Calculated properties

* NbTi2Si2C5 (P3m1): HSE06 calculated E_gap 0.00 eV
* AgAlPbS4 (C2): PBEsol cell volume per atom 23.4 A^3/atom
* TlAgMnSnBr6 (R3): WC net magnetic moment μ 0.50 Bohr magnetons per atom
* Na6AsPS8 (Pm), +1% uniaxial strain along [001]: SG4 cell volume per atom 26.5 A^3/atom
* Ca2In (Cmc21): BEEF-vdW E_f -0.24 eV atom⁻¹
* C2Cl3N (P21/c), pressurized to 1.5 GPa: r2SCAN+D3(BJ)+SOC cell volume per atom 18.5 A^3/atom
* Fe7Co2 (P-3m1), +0.5% biaxial strain in the (0001) plane: PET-OMat-S (machine-learned potential) cell volume per atom 11.6 A^3/atom
* ZrAg2Ga (Fm-3m): SOGGA bulk elastic modulus 130 GPa
* CoTiVO4 (Cm): MACE-MPA-0 (machine-learned potential) cell volume per atom 10.8 A^3/atom
* Ti3ZrO (Pm-3m): vdW-DF2 cell volume per atom 16.2 A^3/atom
* AgNi3Cu2 (P-3m1): PET-OMat-S (machine-learned potential) elastic stiffness coefficient c44 52.31 GPa, Poisson's ratio (Voigt–Reuss–Hill average) 0.326, longitudinal wave velocity of the polycrystalline aggregate 5.037 km s⁻¹, polycrystalline transverse sound velocity 2.558 km s⁻¹, θD^el 371.1 K
* CrRuP (Pnma), at 7.5 GPa: HSE06 calculated E_gap 0.39 eV
* Na2InAlS4 (I-4), cell parameters taken from Na2InAlSe4: vdW-DF3-opt2 calculated E_gap 2.09 eV
* C24H15NF6O8S8 (P-1): r2SCAN+D3(BJ) (remark: doubtful: the cell isn't fully relaxed) bulk elastic modulus 27 GPa
* Mn4Fe2PtNi3 (P4mm): PBEsol D(E) averaged from about 0.2 eV below to about 0.2 eV above EF 1.116 states/eV per atom, degree of spin polarisation around EF 46.75 %, highest spin magnetic moment among all atomic sites 3.098 Bohr magnetons
* GeHfO3 (Pm-3m), at 6 GPa: HSE06 calculated lowest direct bandgap 2.866 eV
* Al6Sn5 (R-3c): MACE-MPA-0 (machine-learned potential) E_f 0.17 eV atom⁻¹
* Nb3TiB2Sn2 (P3m1), on the lattice of Nb3TiC2Sn2: HISS calculated E_gap 0.00 eV
* ScMnIr4 (F-43m): rMS-RPBEl (remark: not the ground state) net magnetic moment μ 0.81 Bohr magnetons per atom
* Hf6PtAl2 (P-62m), ε = +1.6% along [1-100], all other strain components zero: LDA D(E) averaged from about 0.2 eV below to about 0.2 eV above EF 0.912 states/eV per atom
* Ga2Al3NAs4 (R3m): SevenNet-l3i5 (machine-learned potential) (remark: without LO-TO splitting) highest Γ-point phonon frequency 591 cm-1
* Cs2HfF4I2 (I4/mmm): PET-MAD-S 1.6 (machine-learned potential) bulk elastic modulus 12 GPa
* TiFe4Ir (F-43m): PBEsol cell volume per atom 11.9 A^3/atom
* C8H6N2O2S4 (P-1): r2SCAN-L electron band mass 1.19 m0
* Sr6Ga2O (Fm-3m): HSE06 cell volume per atom 32.6 A^3/atom
* Pb2ZnSe2Te (I-4m2), on the lattice of Cd2ZnSe2Te: MS-B86bl D(E) averaged from about 0.2 eV below to about 0.2 eV above EF 0.144 states/eV per atom
* Ta8Ge (I4/mmm), on the lattice of Ta8In: PET-OMat-S (machine-learned potential) Hill-averaged shear modulus GH 39.80 GPa, Hill-averaged Young's modulus 109.8 GPa, elastic stiffness coefficient c11 177.9 GPa, elastic stiffness coefficient c12 150.3 GPa, elastic stiffness coefficient c13 123.2 GPa, elastic stiffness coefficient c33 217.6 GPa
* Be8HfNb3 (Fmmm): LDA calculated E_gap 0.00 eV
* Pt3Al (Pm-3m), (110) in-plane biaxial strain of +1.6%: LAK cell volume per atom 15.4 A^3/atom
* RhNiAgAl3 (Amm2): LDA D(E) averaged from about 0.2 eV below to about 0.2 eV above EF 0.358 states/eV per atom
* CsBrF6 (R-3m), -3% [0001] uniaxial strain: PBEsol calculated lowest direct bandgap 3.975 eV
* LaNiAl (P-62m), +0.8% biaxial strain in the (0001) plane: r2SCAN strain perpendicular to the (0001) plane -0.799 %